DFT results

At the PBEsol level, GaGe (P63mc) (fixed SnGe cell) shows an avg. NN distance rNN of 2.606 angstrom and a mean distance between the gallium site and the 4 closest atoms of 2.644 angstrom. According to LDA, InAs (P63mc) (fixed InP cell) has an avg. NN distance rNN of 2.520 angstrom and a mean distance between the arsenic site and the 4 closest atoms of 2.521 angstrom. According to r2SCAN, a free-standing 2D crystal of HgCl2 has an avg. NN distance rNN of 2.529 angstrom, a thickness t measured between outermost atomic centres of 3.089 angstrom, a unit-cell edge length a of 4.005 angstrom and a mean distance between the chlorine site and the 2 closest atoms of 2.529 angstrom. At the PBEsol level, rutile TiO2 (P42/mnm) (fixed MoO2 cell) shows an avg. NN distance rNN of 2.000 angstrom and a mean distance between the titanium site and the 6 closest atoms of 2.015 angstrom. According to PBEsol, alpha-MoB2 (P6/mmm) (under biaxial strain of -3% in the (0001) plane, other dimensions fixed) has an avg. NN distance rNN of 1.911 angstrom, a minimum first-shell distance around B of 1.689 angstrom and a longest B–neighbour distance in the first coordination sphere of 1.689 angstrom. At the r2SCAN+rVV10 level, Sn3PtSe8 (P-3m1) (under biaxial strain of +1.6% in the (0001) plane, other dimensions fixed) shows an avg. NN distance rNN of 2.683 angstrom, a minimum first-shell distance around Sn of 2.727 angstrom and a longest Sn–neighbour distance in the first coordination sphere of 2.729 angstrom. At the LDA level, InAl2P3 (I-4m2) (fixed InAl2As3 cell) shows an avg. NN distance rNN of 2.475 angstrom and a mean distance between the phosphorus site and the 4 closest atoms of 2.500 angstrom. According to PBEsol, Ba10N5ClBr4 (R-3m) (+2.25% uniaxial strain along [11-20], other dimensions held) has an avg. NN distance rNN of 2.933 angstrom, a minimum first-shell distance around N of 2.775 angstrom and a longest N–neighbour distance in the first coordination sphere of 2.827 angstrom. At the PBEsol level, NbW4 (Fmmm) (-3% uniaxial strain along [010], other dimensions held) shows an avg. NN distance rNN of 2.691 angstrom, a minimum first-shell distance around Nb of 2.691 angstrom and a longest Nb–neighbour distance in the first coordination sphere of 2.795 angstrom. According to PBE, Zr3O (R-3c) ([0001] axis strained by +1.5%, remaining dimensions unchanged) has an avg. NN distance rNN of 2.284 angstrom, a minimum first-shell distance around Zr of 2.284 angstrom and a longest Zr–neighbour distance in the first coordination sphere of 2.284 angstrom. According to PBE, AuSn2 (Fm-3m) (fixed IrSn2 cell) has an avg. NN distance rNN of 2.786 angstrom and a mean distance between the gold site and the 8 closest atoms of 2.786 angstrom. At the PBE level, ordered Si0.5Ge0.5C7 (Imm2) (under biaxial strain of +3% in the (001) plane, other dimensions fixed) shows an avg. NN distance rNN of 1.623 angstrom, a minimum first-shell distance around C of 1.548 angstrom and a longest C–neighbour distance in the first coordination sphere of 1.833 angstrom. According to PBEsol, Ag5CdSn2 (Pmm2) ([100] axis strained by +2%, remaining dimensions unchanged) has an avg. NN distance rNN of 2.941 angstrom, a minimum first-shell distance around Cd of 2.917 angstrom and a longest Cd–neighbour distance in the first coordination sphere of 3.146 angstrom. At the PBEsol level, LiI (Fm-3m) (-3% biaxial strain in the (001) plane, other dimensions held) shows an avg. NN distance rNN of 2.863 angstrom, a minimum first-shell distance around Li of 2.863 angstrom and a longest Li–neighbour distance in the first coordination sphere of 2.951 angstrom. At the PBEsol level, AgInSn (Cm) (fixed CuInSn cell) shows an avg. NN distance rNN of 2.751 angstrom and a mean distance between the silver site and the 6 closest atoms of 2.758 angstrom. According to PBEsol, NbTi3Si3Ge (Pm) (+3% shear strain between [010] and [001]) has an avg. NN distance rNN of 2.539 angstrom, a minimum first-shell distance around Nb of 2.548 angstrom and a longest Nb–neighbour distance in the first coordination sphere of 2.968 angstrom.